diamond cubic Si (#227), Cl on a lattice site (Cl_{Si}), charge 0, spin 1/2, about C1 symmetry | PBEsol on HSE06 geometries (remark: may be spin-contaminated) | net spin on all the Cl atoms: 0.04 electrons | net spin on all the Si atoms: 0.96 electrons
monoclinic ZrO2 (P21/c), Cl on O's site next to Sc on Zr's site, charge -1, spin 1/2, on the O site with 3 Zr at a mean 2.09 Å, about C1 symmetry | DD-PBE0 on HSE06 geometries | net spin on all the Cl atoms: 0.01 electrons | net spin on all the O atoms: 0.29 electrons | net spin on all the Sc atoms: 0.00 electrons | net spin on all the Zr atoms: 0.70 electrons
beta-Ga2O3 (#12), Li replacing Ga adjacent to Cl replacing O (Li_{Ga}–Cl_{O}), charge 0, spin 1/2, on the Ga site with 4 O at a mean 1.84 Å and the O site with 3 Ga at a mean 1.91 Å, about C1 symmetry | HSE | net spin on all the Cl atoms: 0.01 electrons | net spin on all the Ga atoms: -0.02 electrons | net spin on all the Li atoms: -0.01 electrons | net spin on all the O atoms: 1.01 electrons